1. Sr4LaFe4CrO15 [Cm]: r2SCAN+U Vzz at the La nucleus -2.40 ×10²¹ V/m², La quadrupolar asymmetry parameter ηQ 0.31, absolute value of eQV_zz/h at the lanthanum nucleus 12.0 MHz, max. NQR freq. (La) 2.54 MHz, Vzz at the Cr nucleus 14.6 ×10²¹ V/m², Cr quadrupolar asymmetry parameter ηQ 0.03
2. monoclinic indium selenochloride [P2₁/c, monoclinic]: r2SCAN+rVV10 Vzz at the Cl nucleus -3.86 ×10²¹ V/m², Cl quadrupolar asymmetry parameter ηQ 0.94, absolute value of eQV_zz/h at the chlorine nucleus 7.63 MHz, max. NQR freq. (Cl) 4.34 MHz
3. C34H32Cl4CuN6O2 [P-1]: r2SCAN+rVV10 Vzz at the Cu nucleus -4.64 ×10²¹ V/m², Cu quadrupolar asymmetry parameter ηQ 0.13, absolute value of eQV_zz/h at the copper nucleus 24.7 MHz, max. NQR freq. (Cu) 12.4 MHz, Vzz at the O nucleus -19.1 ×10²¹ V/m², O quadrupolar asymmetry parameter ηQ 0.89
4. triclinic NiV₃P₆O₂₄ [P1, triclinic]: r2SCAN+U Vzz at the Ni nucleus -9.87 ×10²¹ V/m², Ni quadrupolar asymmetry parameter ηQ 0.01, absolute value of eQV_zz/h at the nickel nucleus 38.7 MHz, max. NQR freq. (Ni) 19.3 MHz
5. tetragonal GaFePt₂ [P4/mmm, tetragonal]: r2SCAN Vzz at the Fe nucleus 7.95 ×10²¹ V/m², Fe quadrupolar asymmetry parameter ηQ 0.00, Vzz at the Ga nucleus -0.01 ×10²¹ V/m²
6. LaCuAl [C2/m]: r2SCAN Vzz at the La nucleus 14.0 ×10²¹ V/m², La quadrupolar asymmetry parameter ηQ 0.04, absolute value of eQV_zz/h at the lanthanum nucleus 69.9 MHz, max. NQR freq. (La) 15.0 MHz, Vzz at the Cu nucleus 8.18 ×10²¹ V/m², Cu quadrupolar asymmetry parameter ηQ 0.18
7. orthorhombic GaZn₅Sc₆ [Cmmm, orthorhombic]: r2SCAN Vzz at the Ga nucleus -0.21 ×10²¹ V/m², Ga quadrupolar asymmetry parameter ηQ 0.79, absolute value of eQV_zz/h at the gallium nucleus 0.889 MHz, max. NQR freq. (Ga) 0.489 MHz
8. monoclinic YCa₂SrSe₄ [P2/m, monoclinic]: r2SCAN+rVV10 Vzz at the Sr nucleus -0.75 ×10²¹ V/m², Sr quadrupolar asymmetry parameter ηQ 0.15, absolute value of eQV_zz/h at the strontium nucleus 5.56 MHz, max. NQR freq. (Sr) 0.926 MHz, Vzz at the Y nucleus -0.51 ×10²¹ V/m², Y quadrupolar asymmetry parameter ηQ 0.01
9. C15H12BrN3O [P-1]: r2SCAN+rVV10 Vzz at the O nucleus -18.0 ×10²¹ V/m², O quadrupolar asymmetry parameter ηQ 0.31, absolute value of eQV_zz/h at the oxygen nucleus 11.1 MHz, max. NQR freq. (O) 3.28 MHz, Vzz at the Br nucleus 71.9 ×10²¹ V/m², Br quadrupolar asymmetry parameter ηQ 0.11
10. monoclinic CrSbS₄ [C2/m, monoclinic]: r2SCAN+rVV10 Vzz at the Cr nucleus 1.25 ×10²¹ V/m², Cr quadrupolar asymmetry parameter ηQ 0.05, absolute value of eQV_zz/h at the chromium nucleus 4.53 MHz, max. NQR freq. (Cr) 2.26 MHz, Vzz at the Sb nucleus -7.36 ×10²¹ V/m², Sb quadrupolar asymmetry parameter ηQ 0.22
11. monoclinic PaCr₂TlO₈ [C2/m, monoclinic]: r2SCAN Vzz at the Tl nucleus -8.72 ×10²¹ V/m², Tl quadrupolar asymmetry parameter ηQ 0.20, Vzz at the Cr nucleus -7.09 ×10²¹ V/m², Cr quadrupolar asymmetry parameter ηQ 0.12, absolute value of eQV_zz/h at the chromium nucleus 25.7 MHz, max. NQR freq. (Cr) 12.9 MHz
12. tetragonal Al₄ZrSc₅ [P4/mmm, tetragonal]: r2SCAN Vzz at the Zr nucleus 3.13 ×10²¹ V/m², Zr quadrupolar asymmetry parameter ηQ 0.00, absolute value of eQV_zz/h at the zirconium nucleus 13.3 MHz, max. NQR freq. (Zr) 3.99 MHz
13. RbKSiTe2S [C2/m]: r2SCAN+rVV10 Vzz at the Rb nucleus -2.92 ×10²¹ V/m², Rb quadrupolar asymmetry parameter ηQ 1, absolute value of eQV_zz/h at the rubidium nucleus 9.43 MHz, max. NQR freq. (Rb) 5.44 MHz, Vzz at the K nucleus -1.03 ×10²¹ V/m², K quadrupolar asymmetry parameter ηQ 0.91
14. triclinic Zn₇S₂O₁₈H₁₀ [P1̄, triclinic]: r2SCAN Vzz at the S nucleus -2.76 ×10²¹ V/m², S quadrupolar asymmetry parameter ηQ 0.63, absolute value of eQV_zz/h at the sulfur nucleus 4.63 MHz, max. NQR freq. (S) 2.46 MHz
15. SrNiRhCu [R3m]: r2SCAN Vzz at the Sr nucleus -8.99 ×10²¹ V/m², Sr quadrupolar asymmetry parameter ηQ 0.00, absolute value of eQV_zz/h at the strontium nucleus 66.3 MHz, max. NQR freq. (Sr) 11.0 MHz, Vzz at the Ni nucleus -6.76 ×10²¹ V/m², Ni quadrupolar asymmetry parameter ηQ 0.00
16. orthorhombic InCo₂Y₂ [Immm, orthorhombic]: r2SCAN Vzz at the Y nucleus 3.07 ×10²¹ V/m², Y quadrupolar asymmetry parameter ηQ 0.42, Vzz at the Co nucleus -2.23 ×10²¹ V/m², Co quadrupolar asymmetry parameter ηQ 0.69, absolute value of eQV_zz/h at the cobalt nucleus 22.7 MHz, max. NQR freq. (Co) 4.61 MHz